{"compound": "Sn₂PtS₃Se₃", "space_group": "P3m1", "method": "SevenNet-l3i5+D3(BJ) (machine-learned potential)", "remark": "without LO-TO splitting", "highest zone-center phonon frequency [cm⁻¹]": 300}
{"compound": "GdScO₂", "space_group": "R-3m", "system": "pressure: 4 GPa", "method": "HSE06 hybrid DFT", "computed band gap [eV]": 0.00}
{"compound": "Li₂AuBr", "space_group": "Fm-3m", "method": "HSEsol", "computed smallest direct gap [eV]": 0.532, "hole mass (harmonic mean over directions) [m_e]": 0.131}
{"compound": "GeTa₃C₃Sn", "space_group": "Amm2", "method": "DFT (PBEsol)", "density of states within about 0.2 eV of the Fermi level [states/eV per atom]": 0.383}
{"compound": "In₄BP₂Sb₃", "space_group": "R3m", "method": "PET-OMAD-S (machine-learned potential)", "bulk modulus [GPa]": 54}
{"compound": "In2GaAlP4", "space_group": "Pm", "method": "DFT (PBEsol)", "remark": "doubtful", "static dielectric constant": 12.9}
{"compound": "Rb₂TaF₄", "space_group": "I4/mmm", "system": "fixed Rb₂VF₄ cell", "method": "r2SCAN meta-GGA", "mean distance to the nearest neighbour [Å]": 2.278, "mean distance from the Ta site to its 6 nearest neighbours [Å]": 2.111}
{"compound": "Pt₅GaP", "space_group": "P4/mmm", "system": "fixed Pt₅SnP cell", "method": "DFT (PBEsol)", "density of states within about 0.2 eV of the Fermi level [states/eV per atom]": 0.189}